First-principles data

Formula, System, Functional, Remark, Activation barrier (from the adsorbed state) [eV], Transition-state energy (relative to the separated reactants) [eV], Reverse barrier [eV]
clean W(110), "reaction Ru(dmbd)(CO)3 → Ru(dmbd)(CO)2* + CO* (dissociative adsorption; dmbd = 2,3-dimethylbutadiene), slab model with a 1.13 nm² lateral cell", r2SCAN+rVV10, this method missed its lab check on barriers, 0.68, -4.99, 0.37